Simulation summary

We ran rev-vdW-DF2 on the Pd-Au-Al compound Pd4Au3Al (space group I4/mmm) and found that its electronic density of states near the Fermi level (within about 0.4 eV) is 0.370 states/eV per atom. We ran r2SCAN+SOC on Mo replacing Zr in Zr-Zn-In compound Zr2Zn3In3 (space group Pmmm) (1-in-8 replacement) and found that its electronic density of states near the Fermi level (within about 0.4 eV) is 0.278 states/eV per atom. We ran PBEsol on Ti replacing vanadium (site 1 of 2) in zirconium vanadium carbide (Zr3V3C) (space group Fd-3m) (1-in-12 replacement) and found that its electronic density of states near the Fermi level (within about 0.4 eV) is 1.236 states/eV per atom. When NbW2MoS8 (space group Pmm2) is calculated with optB88-vdW, the electronic density of states near the Fermi level (within about 0.4 eV) is 0.291 states/eV per atom. We ran PBEsol on a neutral vacancy on the C sublattice (site 1 of 2) in niobium titanium carbide (Nb2TiC3) (space group C2/m) (periodic cell with 36 atoms) and found that its electronic density of states near the Fermi level (within about 0.4 eV) is 0.311 states/eV per atom. We ran HSE06 on a neutral Te vacancy (site 1 of 5) in TiMo3Se3Te5 (space group P1) (24-atom cell) and found that its electronic density of states near the Fermi level (within about 0.4 eV) is 0.288 states/eV per atom. When Bi substituting for Al in B2 RuAl (space group Pm-3m) (1 in 16) is calculated with PBEsol, the electronic density of states near the Fermi level (within about 0.4 eV) is 0.722 states/eV per atom. We ran LDA on Zr substituting for Sc (next to 10 Al and 3 Cu) in Sc2PdCuAl4 (space group Amm2) (1 in 8) and found that its electronic density of states near the Fermi level (within about 0.4 eV) is 0.394 states/eV per atom. When neutral interstitial Te in Sn2Hf3Se5Te5 (space group P1) (periodic cell with 30 atoms) is calculated with r²SCAN, the electronic density of states near the Fermi level (within about 0.4 eV) is 0.261 states/eV per atom. When Na replacing Nb in A15 niobium-germanium (1-in-24 replacement) is calculated with LDA, the electronic density of states near the Fermi level (within about 0.4 eV) is 0.953 states/eV per atom. We ran BLYP on Co replacing Ge in Cu2GeSe3 (copper germanium selenide) (space group Cm) (1-in-5 replacement) and found that its electronic density of states near the Fermi level (within about 0.4 eV) is 0.304 states/eV per atom, its spin polarization P close to the Fermi level is 6.88 %, its net spin magnetization integrated over the cell is 1.939 μ_B and its maximum spin magnetic moment on a single atom is 1.666 μ_B. We ran AM05 on barium indium bismuth antimonide (Ba3In2Bi3Sb) (space group Cm) and found that its electronic density of states near the Fermi level (within about 0.4 eV) is 0.261 states/eV per atom. When Pt replacing Co in Ta-Nb-Ru-Co compound TaNbRu5Co (space group P4/mmm) (1-in-4 replacement) is calculated with PBEsol, the electronic density of states near the Fermi level (within about 0.4 eV) is 1.059 states/eV per atom. When Fe replacing Ir in Sc-Hf-Ir compound ScHfIr2 (space group P4/mmm) (1-in-16 replacement) is calculated with HSEsol, the electronic density of states near the Fermi level (within about 0.4 eV) is 0.261 states/eV per atom. We ran HSE06 on In replacing Si in Sc3SiC (space group Pm-3m) (dopant: In, 12.5%) and found that its electronic density of states near the Fermi level (within about 0.4 eV) is 0.334 states/eV per atom. We ran HSE12 on Hf replacing Ti in Zr-Ti-Ga compound Zr2TiGa2 (space group C2/m) (1-in-7 replacement) and found that its electronic density of states near the Fermi level (within about 0.4 eV) is 0.529 states/eV per atom. When a neutral vacancy on the Sc sublattice in scandium rhodium boride (ScRh3B2) (space group P6/mmm) (periodic cell with 36 atoms) is calculated with PBEsol, the electronic density of states near the Fermi level (within about 0.4 eV) is 0.408 states/eV per atom. When SrCuAuSn2 (space group P1) is calculated with WC, the electronic density of states near the Fermi level (within about 0.4 eV) is 0.388 states/eV per atom. When NiCu3 (space group R-3m) is calculated with PBEsol, the electronic density of states near the Fermi level (within about 0.4 eV) is 0.642 states/eV per atom. When the Mg-Zr-In compound MgZr9In2 (space group P4/mmm) is calculated with PBEsol, the electronic density of states near the Fermi level (within about 0.4 eV) is 0.936 states/eV per atom. We ran HSEsol on P replacing Te in Y2TeS (space group R3m) (1-in-13 replacement) (remark: doubtful: the average over energy may be far from the value at the Fermi level itself, and can even change the other way) and found that its electronic density of states near the Fermi level (within about 0.4 eV) is 0.167 states/eV per atom. We ran PBEsol on B replacing C in Mo2CaGe2C (space group P4/mmm) (1-in-4 replacement) and found that its electronic density of states near the Fermi level (within about 0.4 eV) is 0.474 states/eV per atom. When a neutral vacancy on the Zr sublattice in Zr-Ag-Zn compound Zr2AgZn6 (space group P6/mmm) (periodic cell with 27 atoms) is calculated with optB88-vdW, the electronic density of states near the Fermi level (within about 0.4 eV) is 0.542 states/eV per atom. We ran r²SCAN on W replacing Sc (12-fold site) in Sc-Pd-In compound Sc4PdIn3 (space group P4/mmm) (dopant: W, 12.5%) and found that its electronic density of states near the Fermi level (within about 0.4 eV) is 0.736 states/eV per atom.